Simulation summary

Q: What does r2SCAN shifted to the HSE06 gap give for ordered K0.25Na0.75H (I4/mmm, #139)?
A: The direct optical absorption onset E_onset at 1 μm⁻¹ is 4.55 eV, the calculated absorption threshold measured from the band-gap energy is 0.53 eV, the direct optical absorption onset E_onset at 10 μm⁻¹ is 4.94 eV, the direct absorption coefficient at 589 nm is 0.00 per μm and the photovoltaic efficiency limit of a 0.5 μm film from direct optical transitions is 0.0 %.

Task: estimate the r2SCAN+U shifted to the HSE06 gap result for SrMnF6 (strontium manganese fluoride) (R-3m, #166).
Answer: RI (long-wavelength limit) 1.64, high-frequency dielectric constant ε_∞ 2.68, real part of the complex refractive index at 589 nm 1.66, Δn(λ → ∞) 0.043, optical birefringence at 589 nm 0.045 and Abbe number (ν_d) 40